Relaxed structures from a DFT study of Si on C's site near the interface of SiO2 on 4H-SiC(11-20)

They can include metastable forms and reference structures, such as a clean host or a free molecule. Learned potentials proposed many of the starting structures, and made any amorphous part.

A periodic cell (C79H4O57Si107, charge -1, net moment 1 μB), relaxed in r2SCAN:
247
Lattice="10.6618 0 0 0 10.0772 0 0.455 0.5969 26.1351" pbc="T T T"
C 8.097 2.113 0.511
Si 2.815 0.159 0.601
C 2.835 2.081 0.552
C 4.56 7.083 0.641
C 6.421 9.524 0.648
Si 8.122 0.216 0.723
Si 1.027 2.633 0.748
Si 4.575 5.194 0.699
C 10.06 7.222 0.73
Si 6.352 7.626 0.66
C 1.096 9.514 0.739
Si 6.329 2.731 0.759
C 0.94 4.53 0.752
C 6.341 4.603 0.799
Si 9.927 5.353 0.763
Si 1.186 7.669 0.868
Si 9.03 2.729 2.121
Si 5.46 0.148 2.174
Si 0.139 0.172 2.209
C 5.47 2.037 2.244
C 0.131 2.056 2.241
Si 3.707 2.668 2.163
C 3.695 4.551 2.216
C 9.037 4.62 2.245
C 7.285 7.108 2.208
Si 3.731 7.713 2.231
Si 9.06 7.77 2.224
C 3.686 9.618 2.172
C 9.029 9.658 2.221
Si 1.922 5.161 2.264
Si 7.26 5.225 2.291
C 1.996 7.031 2.345
Si 2.815 0.166 3.725
C 2.807 2.058 3.712
C 8.148 2.086 3.701
C 4.629 7.096 3.744
C 1.044 9.606 3.74
C 6.375 9.613 3.72
Si 8.145 0.192 3.752
Si 1.026 2.678 3.774
Si 6.366 2.68 3.769
C 1.031 4.559 3.79
C 6.365 4.57 3.793
Si 4.593 5.197 3.76
Si 9.925 5.209 3.786
C 9.931 7.111 3.763
Si 1.051 7.716 3.799
Si 6.396 7.729 3.754
Si 0.153 0.163 5.29
Si 5.485 0.162 5.276
C 0.147 2.054 5.3
C 5.483 2.056 5.297
Si 3.704 2.679 5.269
Si 9.036 2.688 5.277
C 3.707 4.569 5.289
C 9.038 4.574 5.308
Si 1.932 5.198 5.314
Si 7.262 5.203 5.321
C 1.941 7.093 5.311
C 7.274 7.098 5.29
Si 3.718 7.72 5.278
Si 9.043 7.728 5.301
C 3.709 9.608 5.256
C 9.035 9.62 5.281
Si 2.826 0.161 6.804
Si 8.153 0.166 6.828
C 2.821 2.056 6.802
C 8.15 2.059 6.817
Si 1.043 2.679 6.84
Si 6.374 2.68 6.842
C 1.046 4.566 6.84
C 6.377 4.569 6.846
Si 4.603 5.2 6.831
Si 9.933 5.202 6.844
C 4.608 7.092 6.795
C 9.934 7.098 6.828
Si 1.05 7.72 6.837
Si 6.379 7.72 6.829
C 1.046 9.609 6.82
C 6.378 9.608 6.81
C 1.941 7.093 8.348
Si 3.722 7.714 8.329
C 3.72 9.604 8.321
C 0.155 2.055 8.373
C 5.494 2.055 8.377
Si 3.713 2.683 8.35
Si 9.044 2.68 8.371
C 3.721 4.569 8.361
C 9.047 4.567 8.369
Si 1.943 5.197 8.377
Si 7.272 5.2 8.386
C 7.267 7.093 8.361
Si 9.035 7.72 8.366
C 9.044 9.609 8.355
Si 0.157 10.241 8.371
Si 5.497 10.234 8.363
C 4.627 7.08 9.838
Si 2.822 10.257 9.85
C 2.817 2.055 9.854
C 8.168 2.052 9.914
Si 1.052 2.677 9.921
Si 6.389 2.675 9.932
C 1.056 4.562 9.904
C 6.399 4.567 9.923
Si 4.617 5.185 9.917
Si 9.946 5.199 9.905
C 9.918 7.091 9.885
Si 1.022 7.719 9.871
Si 6.397 7.714 9.919
C 1.052 9.61 9.895
C 6.398 9.602 9.893
Si 8.177 10.231 9.913
C 1.893 7.089 11.346
Si 3.631 7.784 11.25
C 3.709 9.652 11.337
Si 3.714 2.634 11.409
C 3.728 4.501 11.421
C 9.082 4.569 11.445
Si 1.973 5.195 11.435
C 9.09 9.602 11.435
Si 5.504 10.232 11.437
C 5.505 2.049 11.465
C 10.837 2.051 11.483
Si 9.069 2.679 11.456
Si 7.292 5.194 11.473
C 7.298 7.092 11.467
Si 9.1 7.715 11.466
Si 0.203 10.224 11.481
C 2.809 1.975 12.89
C 8.18 2.041 12.994
Si 1.105 2.693 13.02
Si 6.409 2.652 13.035
C 6.447 4.529 13.019
C 1.144 4.579 13.008
Si 4.612 4.976 13.038
Si 10.019 5.208 12.965
C 10.047 7.087 13.008
Si 1.214 7.707 13.004
Si 6.465 7.807 13.028
C 1.097 9.583 13.042
C 6.454 9.671 12.953
Si 2.882 10.165 12.971
Si 8.204 10.226 12.975
Si 4.281 7.184 13.252
C 2.555 7.04 14.209
C 3.896 9.514 14.32
Si 9.065 2.73 14.442
Si 3.63 2.429 14.459
C 9.1 4.608 14.488
Si 2.147 5.264 14.514
Si 7.327 5.293 14.505
C 7.35 7.154 14.539
Si 9.099 7.693 14.514
C 9.109 9.546 14.466
Si 5.536 10.191 14.526
C 5.452 1.992 14.557
C 10.813 2.054 14.553
C 3.762 4.294 14.613
Si 10.813 10.234 14.569
Si 3.497 8.16 15.394
H 8.585 9.92 15.353
H 2.949 1.86 15.638
O 1.066 5.232 15.75
O 6.328 9.48 15.802
O 0.474 2.538 15.93
O 5.585 2.624 15.887
O 6.435 4.995 15.85
Si 10.109 5.327 15.899
O 9.704 6.922 15.884
O 8.587 2.327 15.984
Si 5.026 4.189 15.982
O 4.842 7.357 15.98
Si 6.403 7.844 16.005
O 0.576 9.817 16.114
Si 1.099 8.298 16.474
O 2.694 8.514 16.751
Si 9.836 2.81 16.927
O 9.762 4.428 17.222
O 4.336 4.551 17.395
O 7.105 7.511 17.445
O 0.676 7.556 17.869
O 9.851 2.067 18.344
Si 7.091 8.132 18.941
Si 4.366 4.372 18.983
O 5.61 8.799 19.061
O 8.413 9.085 19.077
Si 1.315 7.883 19.314
O 3.927 2.88 19.355
O 2.921 8.097 19.358
O 5.88 4.585 19.497
O 3.733 10.466 19.604
O 3.381 5.406 19.727
O 0.469 9.205 19.728
Si 9.263 2.272 19.835
O 7.732 2.751 19.777
Si 4.199 8.959 19.831
O 7.245 7.135 20.202
Si 9.586 9.425 20.159
Si 3.25 1.748 20.251
O 1.649 1.963 20.263
O 1.095 6.616 20.31
O 9.365 0.87 20.607
Si 6.796 3.793 20.563
O 10.14 3.3 20.72
Si 2.312 5.723 20.904
Si 0.933 2.955 21.321
O 7.702 4.868 21.34
O 4.465 8.612 21.394
O 1.731 4.345 21.486
O 9.467 8.529 21.473
Si 7.173 6.358 21.613
O 5.877 3.093 21.666
O 3.665 1.793 21.813
O 5.644 6.363 22.147
O 3.038 6.502 22.126
Si 4.388 7.348 22.395
Si 4.978 2.199 22.64
O 0.942 2.243 22.789
O 8.084 6.932 22.823
Si 8.868 8.336 22.932
O 5.803 0.891 23.048
O 7.828 9.498 23.295
O 8.022 2.009 23.924
O 4.444 7.901 23.907
Si 7.098 0.671 23.981
O 4.564 2.992 23.975
O 10.019 3.744 24.046
O 10.095 8.278 23.987
Si 0.835 3.098 24.157
O 2.207 3.983 24.319
O 7.584 4.551 24.43
Si 8.619 3.281 24.737
Si 3.639 3.678 25.091
Si 3.973 8.352 25.37
Si 10.303 8.987 25.416
O 4.301 5.112 25.515
Si 7.774 5.793 25.488
O 7.46 7.421 25.465
O 0.979 9.949 25.509
O 3.867 9.989 25.456
O 9.157 10.127 25.536
O 6.429 10.537 25.459
O 0.75 2.435 25.635
H 6.005 2.914 25.728
O 9.385 5.655 25.657
O 2.483 7.739 25.681
H 1.92 5.525 26.016

A periodic cell (C79H4O57Si107, charge -2), relaxed in r2SCAN:
247
Lattice="10.6618 0 0 0 10.0772 0 0.455 0.5969 26.1351" pbc="T T T"
C 8.104 2.116 0.514
Si 2.819 0.161 0.601
C 2.841 2.084 0.551
C 4.563 7.086 0.634
C 6.427 9.527 0.647
Si 8.128 0.218 0.726
Si 1.033 2.635 0.746
Si 4.58 5.197 0.701
C 10.064 7.225 0.732
Si 6.356 7.63 0.662
C 1.099 9.516 0.738
Si 6.335 2.734 0.762
C 0.945 4.533 0.754
C 6.347 4.606 0.802
Si 9.932 5.355 0.769
Si 1.189 7.672 0.871
Si 9.035 2.732 2.127
Si 0.144 0.173 2.212
Si 5.466 0.15 2.177
C 5.476 2.04 2.246
C 0.137 2.058 2.239
Si 3.712 2.671 2.165
C 3.701 4.554 2.216
C 9.043 4.622 2.249
C 7.289 7.111 2.21
Si 3.736 7.716 2.23
Si 9.065 7.773 2.23
C 3.691 9.62 2.171
C 9.034 9.66 2.224
Si 1.927 5.163 2.269
Si 7.265 5.227 2.297
C 2.001 7.034 2.346
Si 2.822 0.168 3.73
C 2.813 2.06 3.713
C 8.154 2.088 3.704
C 4.634 7.099 3.743
C 1.05 9.609 3.741
C 6.38 9.616 3.721
Si 8.151 0.194 3.759
Si 1.032 2.68 3.778
Si 6.372 2.683 3.775
C 1.038 4.561 3.793
C 6.371 4.573 3.796
Si 4.599 5.199 3.765
Si 9.931 5.212 3.794
C 9.937 7.114 3.766
Si 1.058 7.719 3.806
Si 6.402 7.732 3.76
Si 0.161 0.165 5.298
Si 5.492 0.164 5.284
C 0.154 2.056 5.301
C 5.49 2.058 5.299
Si 3.711 2.682 5.276
Si 9.043 2.69 5.285
C 3.713 4.571 5.291
C 9.045 4.577 5.312
Si 1.938 5.2 5.322
Si 7.269 5.205 5.329
C 1.947 7.096 5.315
C 7.28 7.101 5.293
Si 3.725 7.722 5.284
Si 9.05 7.73 5.311
C 3.716 9.611 5.257
C 9.042 9.622 5.285
Si 2.833 0.163 6.812
Si 8.161 0.167 6.84
C 2.829 2.058 6.803
C 8.158 2.061 6.821
Si 1.05 2.681 6.848
C 1.054 4.569 6.844
Si 4.61 5.202 6.84
C 4.615 7.095 6.796
C 9.941 7.101 6.835
Si 1.058 7.722 6.849
Si 6.387 7.722 6.84
C 1.054 9.612 6.822
C 6.386 9.61 6.813
Si 6.381 2.682 6.851
C 6.385 4.571 6.85
Si 9.941 5.204 6.856
Si 3.729 7.716 8.339
C 3.728 9.605 8.323
C 0.163 2.058 8.374
C 5.502 2.056 8.38
Si 3.721 2.685 8.359
Si 9.053 2.681 8.382
C 3.729 4.571 8.364
C 9.055 4.569 8.376
Si 1.95 5.201 8.39
Si 7.281 5.202 8.398
C 1.948 7.096 8.357
C 7.275 7.095 8.367
Si 9.044 7.721 8.385
C 9.053 9.61 8.363
Si 0.165 10.242 8.383
Si 5.505 10.235 8.374
C 4.634 7.082 9.839
C 2.825 2.055 9.854
C 8.177 2.052 9.918
Si 1.06 2.68 9.93
Si 6.399 2.676 9.942
C 1.065 4.565 9.911
C 6.408 4.568 9.929
Si 4.625 5.188 9.927
Si 9.955 5.202 9.922
C 9.926 7.094 9.9
Si 1.031 7.721 9.897
Si 6.405 7.715 9.935
C 1.058 9.612 9.898
C 6.408 9.602 9.898
Si 8.189 10.229 9.933
Si 2.828 10.256 9.86
Si 3.631 7.783 11.261
C 3.719 9.653 11.339
Si 3.723 2.636 11.415
C 3.734 4.501 11.421
C 1.892 7.1 11.374
Si 5.511 10.231 11.448
C 5.515 2.05 11.467
C 10.846 2.054 11.48
Si 9.081 2.681 11.466
C 9.092 4.571 11.454
Si 1.979 5.21 11.453
Si 7.303 5.196 11.488
C 7.308 7.093 11.475
Si 9.114 7.711 11.505
C 9.103 9.599 11.45
Si 0.217 10.225 11.501
C 2.82 1.979 12.889
C 8.191 2.035 12.991
Si 1.113 2.691 13.023
Si 6.426 2.651 13.04
C 6.463 4.524 13.027
C 1.153 4.576 13.014
Si 4.63 4.969 13.037
Si 10.029 5.207 12.991
C 10.056 7.082 13.046
Si 6.486 7.811 13.048
C 1.104 9.602 13.05
C 6.464 9.673 12.955
Si 2.884 10.168 12.979
Si 8.218 10.223 12.999
Si 1.211 7.728 13.092
Si 4.308 7.168 13.247
C 2.616 7.021 14.185
C 3.902 9.527 14.321
Si 9.083 2.714 14.441
C 10.829 2.056 14.539
Si 3.64 2.426 14.46
C 9.104 4.581 14.496
Si 2.152 5.273 14.521
Si 7.35 5.309 14.516
C 7.376 7.173 14.545
C 9.107 9.566 14.497
Si 5.539 10.192 14.528
C 5.464 1.994 14.556
C 3.771 4.292 14.613
Si 9.179 7.706 14.611
Si 10.835 10.218 14.644
Si 3.477 8.164 15.387
H 8.579 9.946 15.377
H 2.961 1.864 15.642
O 1.052 5.29 15.742
O 6.332 9.491 15.806
O 0.492 2.61 15.892
O 5.608 2.63 15.883
O 6.441 5.009 15.855
Si 10.091 5.292 15.932
O 8.613 2.291 15.985
Si 5.039 4.192 15.97
O 9.517 6.804 15.995
O 4.829 7.39 16.007
Si 6.401 7.851 15.998
Si 0.954 8.42 16.303
O 0.557 10.056 16.257
O 2.581 8.532 16.66
Si 9.866 2.771 16.921
O 9.785 4.377 17.255
O 4.347 4.546 17.389
O 7.084 7.523 17.454
O 0.613 7.634 17.758
O 9.858 2.026 18.345
Si 7.088 8.157 18.933
Si 4.387 4.373 18.972
O 5.619 8.851 19.064
O 8.42 9.091 19.084
Si 1.311 7.9 19.171
O 2.931 8.093 19.267
O 3.955 2.882 19.359
O 5.903 4.582 19.486
O 3.692 10.47 19.585
O 3.414 5.407 19.726
O 0.493 9.205 19.713
Si 9.272 2.252 19.828
O 7.738 2.735 19.795
Si 4.179 8.965 19.785
Si 9.615 9.418 20.144
Si 3.249 1.758 20.239
O 1.103 6.62 20.177
O 7.22 7.158 20.203
O 1.655 2.003 20.253
O 9.388 0.86 20.619
Si 6.809 3.795 20.561
O 10.129 3.302 20.712
Si 2.296 5.758 20.842
Si 0.93 2.991 21.303
O 7.693 4.887 21.342
O 4.432 8.622 21.358
O 1.704 4.393 21.46
O 9.489 8.52 21.466
Si 7.149 6.374 21.604
O 5.883 3.107 21.672
O 3.673 1.79 21.803
O 5.616 6.376 22.137
O 2.996 6.539 22.085
Si 4.355 7.365 22.363
Si 4.98 2.204 22.63
O 0.955 2.279 22.775
O 8.059 6.951 22.818
Si 8.872 8.341 22.915
O 5.81 0.898 23.046
O 7.845 9.515 23.286
O 8.028 2.017 23.928
O 4.415 7.913 23.883
Si 7.105 0.678 23.976
O 4.562 2.987 23.972
O 10.023 3.756 24.05
O 10.088 8.274 23.989
Si 0.844 3.116 24.15
O 2.215 4.002 24.32
O 7.59 4.557 24.434
Si 8.625 3.288 24.741
Si 3.645 3.681 25.09
Si 3.971 8.354 25.358
Si 10.304 8.985 25.414
O 4.312 5.113 25.515
Si 7.779 5.798 25.492
O 7.466 7.425 25.468
O 0.981 9.949 25.508
O 3.869 9.992 25.454
O 9.163 10.13 25.539
O 6.436 10.538 25.455
O 0.762 2.442 25.625
H 6.012 2.919 25.73
O 9.39 5.66 25.662
O 2.484 7.741 25.683
H 1.924 5.529 26.02

A periodic cell (C79H4O57Si107, charge -2), relaxed in r2SCAN:
247
Lattice="10.6618 0 0 0 10.0772 0 0.455 0.5969 26.1351" pbc="T T T"
C 8.113 2.127 0.514
Si 2.817 0.164 0.612
C 2.836 2.087 0.583
C 4.563 7.09 0.646
C 6.432 9.533 0.622
Si 8.133 0.225 0.711
Si 4.584 5.198 0.709
C 10.058 7.236 0.729
Si 6.357 7.637 0.663
C 1.094 9.526 0.74
Si 1.033 2.65 0.773
Si 6.342 2.741 0.765
C 0.949 4.547 0.771
C 6.353 4.613 0.806
Si 9.934 5.366 0.778
Si 1.182 7.684 0.882
Si 9.036 2.748 2.136
Si 0.142 0.191 2.218
Si 5.465 0.168 2.165
Si 3.712 2.686 2.184
C 3.701 4.572 2.23
C 7.284 7.127 2.216
Si 3.735 7.73 2.247
Si 9.061 7.79 2.23
C 3.69 9.634 2.181
C 9.031 9.678 2.22
C 0.135 2.076 2.26
C 5.477 2.058 2.251
C 9.043 4.64 2.259
Si 1.928 5.183 2.285
Si 7.264 5.243 2.306
C 1.997 7.054 2.361
Si 2.821 0.191 3.744
C 2.813 2.084 3.731
C 8.152 2.112 3.712
C 1.047 9.633 3.75
C 6.377 9.64 3.717
Si 8.148 0.219 3.758
Si 1.031 2.705 3.796
Si 6.369 2.707 3.783
C 1.036 4.587 3.81
C 6.368 4.597 3.806
Si 4.596 5.224 3.783
Si 9.929 5.237 3.804
C 4.629 7.124 3.769
C 9.933 7.139 3.773
Si 1.056 7.744 3.822
Si 6.397 7.756 3.769
Si 0.158 0.197 5.307
Si 5.488 0.196 5.287
C 0.151 2.088 5.318
C 5.486 2.09 5.307
Si 3.708 2.715 5.294
Si 9.039 2.723 5.295
C 3.71 4.606 5.312
C 9.04 4.61 5.322
Si 1.935 5.233 5.341
Si 7.263 5.238 5.34
C 1.942 7.128 5.338
C 7.272 7.134 5.305
Si 3.721 7.754 5.32
Si 9.045 7.763 5.318
C 3.712 9.642 5.276
C 9.037 9.654 5.288
Si 2.83 0.201 6.833
Si 8.155 0.206 6.842
C 2.824 2.099 6.822
C 8.151 2.101 6.828
C 9.935 7.141 6.845
C 1.05 9.65 6.833
C 6.38 9.651 6.819
Si 1.045 2.721 6.866
Si 6.374 2.723 6.86
C 1.048 4.609 6.863
C 6.377 4.612 6.862
Si 4.603 5.247 6.868
Si 9.934 5.244 6.866
C 4.604 7.139 6.852
Si 1.055 7.761 6.873
Si 6.377 7.762 6.856
Si 0.162 0.209 8.389
Si 5.496 0.207 8.38
C 0.155 2.103 8.393
C 5.492 2.105 8.387
Si 3.713 2.738 8.377
Si 9.044 2.728 8.39
C 3.722 4.625 8.395
C 9.044 4.615 8.385
Si 1.943 5.247 8.412
Si 7.267 5.251 8.41
C 1.942 7.141 8.391
C 7.261 7.144 8.383
Si 3.72 7.765 8.427
Si 9.036 7.767 8.392
C 3.723 9.654 8.351
C 9.047 9.656 8.366
Si 2.837 0.231 9.892
C 2.819 2.122 9.877
C 8.161 2.106 9.921
Si 1.052 2.735 9.949
Si 6.383 2.736 9.945
C 1.052 4.617 9.931
C 6.39 4.622 9.938
Si 9.941 5.256 9.928
C 9.923 7.147 9.905
Si 1.043 7.769 9.931
C 1.061 9.663 9.899
C 6.396 9.659 9.899
Si 8.171 10.284 9.926
Si 4.611 5.26 9.971
C 4.609 7.148 9.966
Si 6.378 7.768 9.954
Si 3.717 2.736 11.431
C 1.905 7.137 11.419
C 3.726 9.716 11.373
C 9.089 9.657 11.437
Si 5.507 10.302 11.446
C 5.498 2.12 11.471
C 10.823 2.107 11.501
Si 9.057 2.737 11.468
C 3.733 4.612 11.481
C 9.062 4.623 11.454
Si 1.971 5.259 11.473
Si 7.272 5.26 11.494
C 7.278 7.149 11.471
Si 3.67 7.831 11.543
Si 9.067 7.767 11.478
Si 0.199 10.28 11.466
C 2.789 2.057 12.878
C 6.484 9.732 12.93
C 8.164 2.103 12.997
Si 6.383 2.743 13.038
C 1.124 4.629 13.024
C 6.401 4.624 13.037
Si 10.002 5.26 12.971
C 10.003 7.139 12.989
Si 1.141 7.745 13.025
Si 6.391 7.839 13.039
C 1.098 9.632 12.973
Si 2.883 10.25 12.967
Si 8.218 10.282 12.986
Si 1.086 2.744 13.057
Si 4.569 5.247 13.132
Si 4.148 7.558 13.881
C 3.871 9.568 14.349
Si 3.619 2.568 14.408
Si 9.061 2.75 14.445
C 9.097 4.625 14.486
Si 7.337 5.33 14.503
C 2.183 7.156 14.485
C 7.395 7.173 14.511
Si 9.108 7.723 14.524
C 9.128 9.583 14.485
Si 5.561 10.237 14.459
Si 10.865 10.187 14.515
C 10.808 2.024 14.604
C 5.422 2.057 14.555
C 3.733 4.404 14.649
Si 2.069 5.312 14.571
H 8.624 9.966 15.38
O 4.825 7.203 15.527
H 2.873 1.959 15.554
O 6.277 9.43 15.745
O 1.018 4.994 15.782
O 9.816 6.941 15.838
O 0.89 9.411 15.789
O 5.572 2.701 15.867
O 6.473 5.018 15.868
Si 10.096 5.326 15.902
Si 6.303 7.767 15.879
O 0.414 2.4 16.034
O 8.523 2.359 15.971
Si 5.028 4.271 15.983
Si 1.827 8.065 16.075
Si 3.729 10.128 16.226
Si 9.754 2.825 16.942
O 3.067 8.782 16.87
O 9.683 4.443 17.224
O 4.38 4.558 17.441
O 1.291 7.2 17.395
O 6.87 7.452 17.402
O 9.717 2.1 18.362
Si 1.509 7.581 18.942
Si 7.013 8.081 18.88
Si 4.497 4.188 18.987
O 8.418 8.907 18.999
O 5.636 8.923 19.093
O 4.076 2.661 19.269
O 3.075 7.84 19.326
O 0.46 8.782 19.299
O 6.04 4.347 19.433
O 3.482 10.29 19.648
Si 4.197 8.879 19.825
Si 9.292 2.095 19.907
O 3.564 5.13 19.897
O 1.204 6.337 19.961
Si 9.704 9.165 19.968
O 7.738 2.457 20.122
O 7.109 7.069 20.148
Si 3.27 1.667 20.223
O 1.699 2.031 20.251
O 9.64 0.626 20.437
Si 6.851 3.686 20.659
O 10.12 3.138 20.821
Si 2.356 5.616 20.847
O 7.724 4.857 21.338
Si 0.953 2.922 21.367
O 9.632 8.377 21.375
O 4.496 8.568 21.392
O 1.662 4.351 21.564
Si 7.126 6.334 21.583
O 3.721 1.721 21.778
O 5.821 3.206 21.788
O 2.977 6.519 22.052
O 5.611 6.302 22.173
Si 4.355 7.305 22.383
Si 4.981 2.167 22.662
O 8.043 6.995 22.75
O 1.007 2.203 22.836
Si 8.943 8.334 22.82
O 5.877 0.885 23.003
O 7.975 9.576 23.151
Si 7.178 0.662 23.931
O 8.057 2.031 23.924
O 4.391 7.867 23.9
O 4.511 2.868 24.03
O 10.05 3.75 24.042
O 10.109 8.273 23.956
Si 0.863 3.098 24.176
O 2.222 3.999 24.349
O 7.608 4.57 24.43
Si 8.646 3.301 24.741
Si 3.644 3.658 25.122
Si 3.968 8.35 25.37
Si 10.306 8.983 25.392
O 6.475 10.484 25.395
O 4.333 5.089 25.52
Si 7.786 5.804 25.499
O 7.47 7.431 25.466
O 0.977 9.957 25.508
O 3.876 9.991 25.466
O 9.16 10.127 25.519
O 0.759 2.449 25.659
H 6.027 2.906 25.732
O 9.398 5.659 25.668
O 2.479 7.747 25.7
H 1.929 5.537 26.034

A periodic cell (C79H4O57Si107, charge +2), relaxed in HSE06:
247
Lattice="10.6618 0 0 0 10.0772 0 0.455 0.5969 26.1351" pbc="T T T"
C 8.106 2.125 0.531
Si 2.82 0.174 0.614
C 2.848 2.093 0.565
C 4.569 7.095 0.648
Si 8.128 0.228 0.735
Si 4.585 5.207 0.709
C 10.073 7.235 0.742
Si 6.361 7.636 0.667
C 1.101 9.529 0.745
C 6.427 9.537 0.655
Si 1.043 2.649 0.758
Si 6.339 2.745 0.77
C 0.954 4.544 0.766
C 6.35 4.614 0.82
Si 9.941 5.366 0.773
Si 1.197 7.684 0.878
Si 9.041 2.741 2.122
Si 0.149 0.185 2.209
Si 5.47 0.158 2.176
Si 3.72 2.68 2.164
C 3.707 4.562 2.23
C 7.297 7.12 2.219
Si 3.742 7.726 2.229
Si 9.071 7.783 2.225
C 3.697 9.629 2.184
C 9.041 9.669 2.233
C 5.479 2.046 2.258
C 0.141 2.068 2.253
C 9.049 4.63 2.258
Si 1.936 5.173 2.267
Si 7.273 5.238 2.298
C 2.011 7.041 2.355
Si 2.824 0.179 3.72
Si 8.154 0.205 3.747
C 2.818 2.069 3.723
C 8.159 2.097 3.711
C 4.643 7.107 3.75
Si 6.408 7.741 3.749
C 1.055 9.618 3.746
C 6.386 9.624 3.729
Si 1.038 2.69 3.771
Si 6.378 2.692 3.767
C 1.043 4.57 3.8
C 6.376 4.581 3.805
Si 4.607 5.209 3.757
Si 9.94 5.221 3.783
C 9.945 7.121 3.769
Si 1.062 7.729 3.792
Si 0.163 0.176 5.276
Si 5.495 0.174 5.263
C 0.158 2.064 5.308
C 5.494 2.066 5.306
Si 3.717 2.692 5.26
Si 9.049 2.699 5.266
C 3.72 4.58 5.3
C 9.051 4.584 5.315
Si 1.948 5.211 5.303
Si 7.278 5.214 5.312
C 1.956 7.104 5.311
C 7.288 7.108 5.296
Si 3.73 7.733 5.261
Si 9.055 7.739 5.286
C 3.721 9.621 5.261
C 9.047 9.63 5.285
Si 2.834 0.177 6.783
Si 8.162 0.177 6.806
C 2.833 2.071 6.812
C 8.162 2.068 6.822
Si 1.056 2.691 6.825
Si 6.388 2.69 6.828
C 1.061 4.577 6.844
Si 4.621 5.214 6.817
Si 9.95 5.211 6.826
C 4.623 7.106 6.793
C 9.95 7.106 6.826
Si 1.062 7.733 6.81
Si 6.393 7.732 6.81
C 1.058 9.621 6.819
C 6.39 9.619 6.812
C 6.391 4.579 6.853
Si 3.731 2.704 8.331
C 1.957 7.103 8.335
Si 3.731 7.733 8.291
Si 9.047 7.728 8.334
C 3.728 9.624 8.322
C 9.055 9.615 8.348
Si 5.506 10.247 8.335
Si 0.163 10.253 8.341
C 0.168 2.065 8.377
C 5.505 2.065 8.383
Si 9.058 2.685 8.35
C 3.741 4.586 8.374
C 9.064 4.571 8.371
Si 1.96 5.208 8.353
Si 7.293 5.205 8.364
C 7.283 7.099 8.361
C 4.647 7.094 9.824
Si 1.028 7.73 9.816
Si 2.823 10.296 9.813
C 2.836 2.103 9.869
C 8.179 2.053 9.913
Si 1.058 2.687 9.903
Si 6.405 2.677 9.908
C 1.078 4.568 9.905
C 6.418 4.569 9.928
Si 4.65 5.209 9.891
Si 9.965 5.198 9.879
C 9.931 7.091 9.869
Si 6.413 7.724 9.885
C 1.061 9.621 9.883
C 6.408 9.607 9.886
Si 8.185 10.236 9.875
Si 3.617 7.827 11.152
C 1.91 7.091 11.298
C 3.707 9.683 11.31
Si 3.739 2.639 11.416
Si 9.079 2.666 11.434
C 9.104 4.555 11.441
Si 1.982 5.198 11.411
Si 7.328 5.171 11.445
Si 9.118 7.713 11.416
C 9.087 9.595 11.418
Si 0.201 10.218 11.438
Si 5.508 10.23 11.395
C 5.523 2.05 11.476
C 10.843 2.035 11.485
C 3.78 4.594 11.478
C 7.313 7.067 11.463
C 2.824 1.952 12.902
Si 10.041 5.186 12.931
Si 1.217 7.68 12.908
C 6.425 9.597 12.937
Si 2.866 10.141 12.921
Si 8.195 10.216 12.93
C 8.183 2.037 13.005
Si 1.099 2.648 13.01
Si 6.413 2.613 13.038
C 1.158 4.533 12.983
C 6.488 4.539 13.041
C 10.064 7.07 12.969
Si 6.579 7.723 13.025
C 1.098 9.552 13.023
Si 4.69 4.905 13.072
Si 4.2 7.536 13.249
C 2.598 6.918 14.068
C 3.918 9.251 14.249
Si 3.66 2.423 14.44
Si 2.196 5.177 14.426
Si 9.136 7.715 14.434
C 9.084 9.543 14.423
Si 9.094 2.71 14.459
C 9.167 4.627 14.499
Si 5.542 10.111 14.516
Si 10.801 10.187 14.526
C 5.448 1.924 14.561
C 10.834 2.008 14.585
C 3.843 4.296 14.6
Si 7.379 5.248 14.551
C 7.395 7.113 14.605
H 8.563 9.898 15.319
Si 3.383 7.931 15.437
H 2.974 1.879 15.634
O 1.197 5.174 15.725
O 10.153 7.056 15.796
O 6.299 9.433 15.804
O 0.481 2.48 15.942
O 5.58 2.552 15.868
O 6.473 4.93 15.868
Si 10.259 5.26 15.871
O 8.602 2.362 15.996
Si 5.065 4.127 16.038
O 4.797 7.324 16.039
O 0.511 9.523 16.004
Si 6.374 7.813 16.075
O 2.286 7.87 16.59
Si 0.696 8.06 16.644
Si 9.854 2.803 16.961
O 9.85 4.447 17.199
O 4.337 4.512 17.399
O 7.113 7.5 17.472
O 0.385 7.534 18.098
O 9.845 2.086 18.366
Si 4.313 4.407 19.021
Si 7.048 8.135 18.993
O 5.533 8.727 19.029
O 8.347 9.118 19.087
O 2.802 8.242 19.223
O 3.856 2.928 19.378
O 5.82 4.638 19.523
Si 1.226 7.971 19.455
O 3.788 10.516 19.601
O 7.722 2.87 19.7
O 3.309 5.48 19.679
Si 4.133 8.976 19.815
O 0.388 9.31 19.775
Si 9.218 2.325 19.859
O 7.242 7.146 20.231
Si 9.49 9.484 20.206
Si 3.243 1.764 20.288
O 1.638 1.934 20.294
O 1.115 6.725 20.462
O 9.222 0.923 20.62
Si 6.765 3.836 20.565
O 10.141 3.308 20.725
Si 2.309 5.735 20.947
Si 0.927 2.947 21.34
O 1.723 4.34 21.444
O 7.676 4.889 21.353
O 4.339 8.569 21.355
O 9.41 8.573 21.496
O 5.874 3.071 21.634
Si 7.182 6.38 21.658
O 3.67 1.802 21.836
O 3.077 6.425 22.178
O 5.66 6.422 22.175
Si 4.373 7.352 22.423
Si 4.987 2.213 22.658
O 0.941 2.262 22.808
O 8.113 6.936 22.848
Si 8.861 8.357 22.978
O 5.813 0.912 23.071
O 7.809 9.498 23.343
O 4.425 7.95 23.906
Si 7.101 0.691 24.014
O 8.031 2.019 23.952
O 4.579 3.029 23.974
O 10.112 8.311 23.996
O 10.025 3.752 24.067
Si 0.84 3.112 24.181
O 2.214 3.99 24.336
O 7.593 4.558 24.459
Si 8.629 3.292 24.76
Si 3.65 3.695 25.101
Si 3.973 8.374 25.382
Si 10.316 9.007 25.43
O 4.307 5.125 25.534
Si 7.789 5.798 25.512
O 7.473 7.422 25.486
O 0.989 9.966 25.539
O 3.877 10.006 25.477
O 6.439 10.565 25.491
O 9.167 10.138 25.557
O 0.76 2.45 25.656
H 6.007 2.931 25.743
O 9.396 5.658 25.679
O 2.491 7.755 25.697
H 1.932 5.538 26.029
